Calculated properties

compound, symmetry, functional, calculated bandgap energy [eV]
LuGe2NbO8, I-4m2, r2SCAN meta-GGA, 3.2